Computed values

Crystal, Symmetry, Case, Theory, Calculated direct band gap [eV]
Y₃InGaN₅, R3m, -, HSE03, 2.384
In2Ga2SSe3, P3m1, at 1 GPa, r2SCAN meta-GGA, 1.043